Calculated properties

We ran r²SCAN + spin-orbit coupling on bismuth ferrite (BiFeO₃) [R3̄c] and found that its Fe orbital magnetic moment (spin quantization axis along c) is 0.018 μ_B and its Fe orbital moment for magnetization along the a axis is 0.018 μ_B.

When electrons in Be2Sn2AsP3 [C2] is calculated with HSE06 + spin-orbit coupling, the peak thermoelectric power factor per relaxation time at room temperature for a thermopower magnitude of 100 μV/K or more is 7.9 ×10¹⁰ W/(m K² s) and the peak thermoelectric power factor per relaxation time at 600 K for a thermopower magnitude of 100 μV/K or more is 26 ×10¹⁰ W/(m K² s).

We ran r²SCAN + spin-orbit coupling on Co₅La [Cmmm] and found that its MCA constant is 0.87 MJ/m³, its E_MCA is 0.097 meV per magnetic atom, its anisotropy field is 2.1 T, its magnetic hardness parameter √(K/(μ₀M_s²)) is 1.00 and its theoretical (BH)_max is 216 kJ/m³. Experimentally, Co5La (hexagonal, P6/mmm) has a magnetic anisotropy constant of 6.3 MJ/m³ (uniaxial Ku, from extrapolated anisotropy field).

We ran r2SCAN on Rh2IrPt2 [Immm] and found that its principal component of the electric field gradient at the platinum site is -1.74 ×10²¹ V/m² and its ηQ(Pt) is 0.92.

We ran r²SCAN+rVV10 on AgGaSe₂(101) on a MgGeAs₂(101) substrate, fit 2 (remark: this method missed its lab check) and found that its valence-band offset (AgGaSe₂ minus MgGeAs₂) is -0.08 eV.

We ran r²SCAN shifted to the HSE06 gap + spin-orbit coupling on BiBrMg₂ [Cmcm] and found that its α at 589 nm (direct transitions only) is 4.7 per μm.

We ran r2SCAN on the 197Au Mössbauer spectrum of AuBiTi₆ [Pm3̄] and found that its quadrupole splitting (QS) at the Au site is -0.11 mm/s, its principal component of the electric field gradient at the gold site is -1.04 ×10²¹ V/m² and its ηQ(Au) is 0.00.

When BaAu₂O₄(100) on a cubic HfO₂(111) substrate is calculated with r²SCAN+rVV10 with HSE06 band edges, the valence-band offset (BaAu₂O₄ minus HfO₂) is 0.29 eV and the conduction-band offset (BaAu₂O₄ minus HfO₂) is -2.13 eV.

We ran r2SCAN on CuIrMnS₄ [Imma] and found that its principal component of the electric field gradient at the iridium site is -8.07 ×10²¹ V/m², its ηQ(Ir) is 0.10, its magnitude of e²qQ/h at the Ir site is 159 MHz and its maximum iridium nuclear quadrupole resonance (NQR) frequency is 79.8 MHz.

When O₈P₂SnTi [P2₁/m] is calculated with r2SCAN, the rms displacement u_rms of P along [100] at T = 298 K is 0.086 angstrom, the r.m.s. amplitude of vibration of phosphorus parallel to the b axis at 298 K is 0.074 angstrom, the rms displacement of P along c at 298 K is 0.082 angstrom, the rms displacement u_rms of O along [100] at T = 298 K is 0.104 angstrom, the r.m.s. amplitude of vibration of oxygen parallel to the b axis at 298 K is 0.098 angstrom and the rms displacement of O along c at 298 K is 0.104 angstrom.

When Cr₂CsO₈Ti [C2/m] is calculated with r2SCAN, the T_Curie is 100 K, the spin-wave stiffness coefficient is 175 meV Å² and the exchange stiffness A is 0.33 pJ/m.

We ran r²SCAN+rVV10 with HSE06 band edges on Ba_B in h-boron nitride [P6₃/mmc] (in the growth that favours it most) and found that its formation energy at the VBM for charge state +1 is 4.90 eV, its formation energy at the VBM for charge state 0 is 6.42 eV and its formation energy at the VBM for charge state -1 is 8.81 eV.

When CuMn₃Ti₄ [P4/mmm] is calculated with r²SCAN + spin-orbit coupling, the MCA constant is -0.062 MJ/m³ and the E_MCA is -0.014 meV per magnetic atom.

We ran r²SCAN with HSE06 band edges on W_In in CuInO₈W₂ [C2/c] and found that its 0–0 transition energy for electron capture starting from charge state +2 is 0.97 eV, its reorganization energy for electron capture by the q = +2 defect is 0.33 eV, its ⟨ħω⟩ (e⁻ capture, initial q = +2) is 64 meV, its vertical emission energy for radiative electron capture by the +2 state is 0.63 eV and its spectral width of the emission at room temperature (e⁻ capture, initial q = +2) is 0.38 eV.

When CrSi₃V₁₂ [Pmmm] is calculated with r²SCAN + spin-orbit coupling, the MCA constant is 0.0069 MJ/m³ and the E_MCA is 0.0088 meV per magnetic atom.

When the 193Ir Mössbauer spectrum of In₃Ir₂Y₂Zr [Amm2] is calculated with r2SCAN, the quadrupole splitting (QS) at the Ir site is 4.45 mm/s, the principal component of the electric field gradient at the iridium site is 27.2 ×10²¹ V/m² and the ηQ(Ir) is 0.62.